Computed values

Formula & Symmetry & Functional & Result \\
\hline
Ir4AgB3 & Pmmm & DFT (r2SCAN) & resistivity–mean free path product along the worst axis 62.8 ×10⁻¹⁶ Ω m² \\
Mg$_2$FeWO$_6$ & P1 & r2SCAN+U shifted to the HSE06 gap & calculated absorption edge offset above E$_g$ 0.07 eV; absorption threshold for vertical transitions at α = 10 μm⁻¹ 3.72 eV; linear absorption coefficient (direct transitions, 589 nm) 0.00 per μm; limiting efficiency of a 0.5-micrometre-thick solar cell based on the direct absorption spectrum 13.4 % \\